First-principles data

bilayer of α-In2Se3-type Al2Se3 (fourfold side down) on α-In2Se3-type Al2Se3 (fourfold side up) sliding from AcBbA BaAcB to AcBbA CbBaC stacking, sites lettered from the bottom, anions in capitals; DFT-LDA (remark: not checked against measurements); in-plane lattice constant held at the single-layer value 3.711 angstrom; peak interlayer shear stress (out of AcBbA CbBaC stacking) 271 MPa
bilayer of boron phosphide on MoSSe (S-Mo-Se from the bottom) sliding from AbA Bc to AbA Ca stacking, sites lettered from the bottom, anions in capitals, strained to a common lattice; rev-vdW-DF2 (remark: not checked against measurements); a 3.218 angstrom
monolayer MgBr2 on monolayer GaSe in parallel alignment, on sliding from AbbA BcA to AbbA CaB registry, sites lettered from the bottom, anions in capitals, strained to a common lattice; optB86b-vdW (remark: not checked against measurements); a 3.791 angstrom; change in electrostatic potential difference across the slab (vacuum above minus vacuum below) 17.7 mV; 2D switchable OOP polarization (half the absolute change in dipole moment per area) 0.078 pC/m
bilayer of GaSe-type GaInS2 (S-Ga-In-S from the bottom) sliding from AbbA BaaB to AbbA CbbC stacking, sites lettered from the bottom, anions in capitals; optB86b-vdW (remark: not checked against measurements); in-plane lattice constant held at the single-layer value 3.724 angstrom; change in electrostatic potential difference across the slab (vacuum above minus vacuum below) -3.5 mV; 2D switchable OOP polarization (half the absolute change in dipole moment per area) 0.016 pC/m; peak interlayer shear stress (out of AbbA CbbC stacking) 320 MPa